Simulation summary

- the gas-phase reaction WOCl2 → WCl2 + O: optB88-vdW//PBE0-D3(BJ) (remark: not checked against measurements; a ground state's spin is unsure) molar enthalpy of reaction at 298 K 786.1 kJ/mol
- gas-phase reaction cyclo[CH(SiH3)CHCHCHCH] → Cp + SiH3: CCSD(T)//PBE0-D3(BJ) molar enthalpy of reaction at 298 K 297.5 kJ/mol
- the gas-phase ligand exchange Ti(CH3)Cl3 + BH3 → TiHCl3 + BH2CH3: ωB97M-V//ωB97X-D3(BJ) (remark: not checked against measurements) enthalpy change from reactants to products at 298 K 1.5 kJ/mol, reaction Gibbs energy Δ_rG at 100 °C and 1 bar -6.6 kJ/mol, reaction Gibbs energy Δ_rG at 200 °C and 1 bar -8.6 kJ/mol, reaction Gibbs energy Δ_rG at 300 °C and 1 bar -10.5 kJ/mol, reaction Gibbs energy Δ_rG at 400 °C and 1 bar -12.4 kJ/mol
- gas-phase reaction SiI(CH3)3 → Si(CH3)3 + I: optB88-vdW//PBE0-D3(BJ) (remark: not checked against measurements) molar enthalpy of reaction at 298 K 323.8 kJ/mol
- gas-phase reaction ZnI2 + HF → ZnFI + HI: PBE0-D3(BJ) (remark: not checked against measurements) reaction enthalpy change, ΔH_rxn (298 K) 88.4 kJ/mol, entropy change of the reaction at 298 K and 1 bar 13 J/(mol K)
- gas-phase reaction Cd(OiPr)2 → CdH(OiPr) + Me2CO: ωB97M-V//PBE0-D3(BJ) (remark: not checked against measurements) reaction enthalpy change, ΔH_rxn (298 K) 36.5 kJ/mol, reaction free energy at 298 K and 1 bar -17 kJ/mol, reaction free energy at 500 K and 1 bar -56 kJ/mol, reaction free energy at 700 K and 1 bar -95 kJ/mol
- gas-phase reaction Ni(CH2CHCH2)Cp → Ni + cyclo[CH(CH2CHCH2)CHCHCHCH]: optB88-vdW//PBE0-D3(BJ) (remark: not checked against measurements; a ground state's spin is unsure) molar enthalpy of reaction at 298 K 403.4 kJ/mol
- protonolysis reaction SiH(CH3)3(g) + HCl(g) → SiHCl(CH3)2(g) + CH4(g): PBE0-D3(BJ)//ωB97X-D3(BJ) enthalpy change from reactants to products at 298 K -107.1 kJ/mol
- the gas-phase reaction Nb(OtBu)5 + NH3 → Nb(NH2)(OtBu)4 + tBuOH: r2SCAN-D4//PBE0-D3(BJ) (remark: not checked against measurements) reaction enthalpy change, ΔH_rxn (298 K) 41.7 kJ/mol
- the gas-phase reaction TaI5 + H2O → TaI4(OH) + HI: ωB97M-V//PBE0-D3(BJ) (remark: not checked against measurements) reaction enthalpy change, ΔH_rxn (298 K) -21.6 kJ/mol, reaction free energy at 298 K and 1 bar -27 kJ/mol, reaction free energy at 500 K and 1 bar -32 kJ/mol, reaction free energy at 700 K and 1 bar -37 kJ/mol
- the gas-phase ligand exchange BF3 + AlCl3 → BClF2 + AlCl2F: ωB97M-V//ωB97X-D3(BJ) (remark: not checked against measurements) enthalpy change from reactants to products at 298 K 40.2 kJ/mol, reaction Gibbs energy Δ_rG at 100 °C and 1 bar 33.2 kJ/mol, reaction Gibbs energy Δ_rG at 200 °C and 1 bar 31.2 kJ/mol, reaction Gibbs energy Δ_rG at 300 °C and 1 bar 29.2 kJ/mol, reaction Gibbs energy Δ_rG at 400 °C and 1 bar 27.1 kJ/mol
- gas-phase reaction AlMe2(NEtMe) → AlMe2(NHMe) + C2H4: PBE0-D3(BJ) (remark: not checked against measurements) reaction enthalpy change, ΔH_rxn (298 K) 89.1 kJ/mol, entropy change of the reaction at 298 K and 1 bar 167 J/(mol K)
- the gas-phase reaction Mg(OEt)2 → Mg(OH)(OEt) + C2H4: PBE0-D3(BJ) (remark: not checked against measurements) reaction enthalpy change, ΔH_rxn (298 K) 66.3 kJ/mol, entropy change of the reaction at 298 K and 1 bar 164 J/(mol K)
- the gas-phase reaction cyclo[C(CH(CH3)2)CH2CH2CH(CH3)CH2CH] → cyclo[C(CH(CH3)2)CH2CH2CH(CH3)CHCH] + H: r2SCAN-D4//PBE0-D3(BJ) (remark: not checked against measurements) molar enthalpy of reaction at 298 K 320.8 kJ/mol
- the gas-phase reaction CHCCHCCHCHO → CHCCCCHCHO + H: r2SCAN+rVV10//PBE0-D3(BJ) (remark: not checked against measurements) molar enthalpy of reaction at 298 K 303.3 kJ/mol
- the gas-phase reaction AlFI2 → AlI2 + F: rev-vdW-DF2//PBE0-D3(BJ) (remark: not checked against measurements) molar enthalpy of reaction at 298 K 624.5 kJ/mol